## Cd4HgSeTe4 (space group I-4m2)
vdW-DF results
calculated smallest direct gap: 0.188 eV

## C2TiW2 (space group Immm)
SevenNet-l3i5 (machine-learned potential) results
lowest optical phonon at the zone centre (negative if imaginary): 103.2 cm⁻¹

## Cd4Mg2SeTe5 (space group P3m1)
DFT-LDA results
calculated smallest direct gap: 0.646 eV

## Al2Ba4MgZn3 (space group Cm)
r2SCAN meta-GGA results
density of states within about 0.4 eV of the Fermi level: 0.633 states/eV per atom
highest zone-centre vibration of the computed cell: 295.7 cm⁻¹
energy of mixing from Ba2Zn2Al and Ba2Mg2Al in the Immm structure: 6.133 meV/atom

## Bi2In4PSb (space group I-4), +3% biaxial strain in the (001) plane
vdW-DF3-opt2 results
volume: 35 Å³/atom

## AsGa4PSb2 (space group Amm2)
mBJ results
electron effective mass: 0.11 m_e

## ordered CdSe0.2Te0.8 (space group I-4m2)
PET-OMat-S (machine-learned potential) results
remark: without LO-TO splitting
highest zone-center phonon: 162 cm-1

## AsCa2HgN (space group P4/mmm), on the lattice of Ca2HgNSb
r2SCAN meta-GGA results
remark: without LO-TO splitting
highest zone-center phonon: 407 cm-1

## AsNi5Si (space group P4/mmm), +1% uniaxial strain along [001], other dimensions held
HSE06 hybrid DFT results
density of states within about 0.2 eV of the Fermi level: 0.383 states/eV per atom
energy relative to the unstrained cell: 0.924 meV/atom
uniaxial stress, positive in tension: 2.563 GPa

## BaCdInPd (space group R3m)
r2SCAN meta-GGA results
lowest optical phonon at the zone centre (negative if imaginary): 62.14 cm⁻¹

## FeNiPt (space group I4mm), +2.4% biaxial strain in the (110) plane
AM05 results
density of states within about 0.2 eV of the Fermi level: 0.828 states/eV per atom
mean Fermi velocity: 3.936 10⁵ m/s
spin polarisation near the Fermi level: -50.72 %
largest spin moment on one atom: 2.885 μB

## Ga2In3P4Sb (space group Cm)
DFT (PBEsol) results
hole mass (harmonic mean over directions): 0.094 m_e
highest zone-centre vibration of the computed cell: 353.0 cm⁻¹
energy of mixing from In5P4Sb and Ga5P4Sb in the Cm structure: 2.671 meV/atom

## BrClHNa (space group Cm), +1.5% biaxial strain in the (100) plane
AM05 results
calculated band gap: 4.7 eV

## ordered ScSi1.5Ge0.5 (space group R-3m)
DFT-LDA results
density of states within about 0.2 eV of the Fermi level: 0.800 states/eV per atom

## BaIn2S2Se2 (space group Cccm)
WC results
calculated smallest direct gap: 1.958 eV

## Cd2PbS2Te (space group P3m1)
PET-OMat-S (machine-learned potential) results
remark: without LO-TO splitting
highest zone-center phonon: 258 cm-1